Computed values

Rb2Sn2S3 in I213 / phonons at Γ and the response to a field (r2SCAN+rVV10) / static relative permittivity supplied to AMSET: 9.4 / effective POP energy: 29 meV